Simulation summary

| Crystal | Symmetry | Case | Functional | Remark | Result |
|---|---|---|---|---|---|
| Ti7NiSi8 | Cm | - | DFT-PBE | - | mean atomic volume 14.7 Å³ per atom |
| half-Heusler TiPtSn | - | - | DFT (r2SCAN) | - | effective mass of electrons 0.61 m_e |
| ThGeSe | I4/mmm | - | AM05 | - | calculated electronic band gap 0.00 eV |
| MnFe3 | Pmm2 | -1.6% biaxial strain in the (010) plane | DFT-PBEsol | - | unit cell dimension a 2.399 angstrom; b 3.887 angstrom; lattice parameter c 4.150 angstrom; theoretical density 9.547 g/cm³; average nearest-neighbour interatomic distance 2.382 angstrom; shortest Mn–X distance (X in the first shell) 2.381 angstrom |
| Pb3S2Se | P-3m1 | - | PET-MAD-S 1.6 (machine-learned potential) | - | second-order elastic constant C44 40.21 GPa; isotropic Poisson ratio (VRH) 0.293; speed of sound (longitudinal, polycrystalline) 3.380 km/s; isotropic aggregate VS 1.828 km/s; elastic-constant Debye temperature TD 200.8 K |
| LiFeS2O8 | C2/m | - | DFT-PBEsol | doubtful | effective mass of electrons 3.30 m_e |
| Na2SrPbS4 | I-42m | on the lattice of Na2SrGeS4 | DFT (r2SCAN) | - | calculated electronic band gap 2.12 eV |
| scandium orthotantalate | P-4m2 | at 7.5 GPa | DFT-PBE | - | hole eff. mass (directional harmonic avg.) 1.107 m_e |
| WGeSi | I4mm | - | DFT-PBEsol | - | mean atomic volume 14.2 Å³ per atom |
| L10 CuNi | P4/mmm | +3% uniaxial strain along [100] | MEAM (force field) | without LO-TO splitting | highest optical phonon frequency at Γ 274 cm-1 |
| Ta3SbN4O4 | Cm | - | WC | doubtful: it includes the strain energy of another functional's geometry | ΔHf -1.55 eV per atom |
| ordered Cd0.5Hg0.5S | P3m1 | P3m1 order with 17% unlike pairs | RPBE | - | mean atomic volume 27.7 Å³ per atom |